{"compound": "Ba3IrO6 (barium iridium oxide)", "space_group": "C2/m, No. 12", "system": "-2.4% biaxial strain in the (010) plane", "method": "HSE", "remark": "doubtful: two programs disagree under PBEsol", "maximum spin magnetic moment on a single atom [Bohr magnetons]": 1.714, "E(ε) − E(0) [meV/atom]": 10.58}